Calculated properties

A 2D sheet of WTeSe6 was studied in DFT-PBEsol, where its nearest-neighbor distance averaged over all atoms equals 2.466 Å, its vertical height h between the lowest and highest atoms equals 8.353 Å, its unit-cell edge length a equals 4.972 Å, its b-axis lattice constant equals 5.096 Å and its Se-site bond distance averaged over the first neighbor shell equals 2.560 Å. Within optB88-vdW, a 2D sheet of VReS4 is found to have an E_vac − E_CBM of 4.6 eV.